Compound; Symmetry; System; Method; Largest long-lived d-shell local moment in the paramagnetic state [μB]; Highest instantaneous on-site magnetic moment of the d electrons [μB]; Effective mass enhancement
tetragonal PtPd3Ni4 intermetallic; I4/mmm, #139; +1.5% biaxial strain in the (001) plane; PBEsol+DMFT; 0.508; 1.061; 2.156